Computed values

r2SCAN meta-GGA predicts that the (10-10) surface plane of CsPbCO3F (P-6m2) (PbF-terminated, with O beneath, from the bulk band edges) has an ionization energy of 6.1 eV.